r²SCAN gives N on the O site neighboring an Al vacancy (NO–VAl) in theta-Al2O3 (remark: N_O–v_Al can rearrange into a lower defect) a donor level (+1/0) above Ev of 1.69 eV and a transition level (0/−2) above Ev of 1.74 eV.